At the rev-vdW-DF2 level, NaCaAs [P4/nmm] shows a net magnetization of 0.00 Bohr magnetons per atom. At the HSE06+D3 level, HgH₂PO₄ [P2₁/c, No. 14] shows a net magnetization of 0.00 Bohr magnetons per atom.